compound & space group & case & method & theoretical minimum direct band gap [eV] \\
\hline
LiH & Fm-3m & -1.2% biaxial strain in the (111) plane & PBE+D2 & 2.819 \\
BiZrSrKO₆ & F4̄3m & - & PBE & 1.274 \\
Ti₃ZrO₈ & P4̄m2 & under biaxial strain of -3.6% in the (110) plane & GFN1-xTB (tight binding) & 1.441 \\
SiGe & R3m & - & PBEsol & 0.782 \\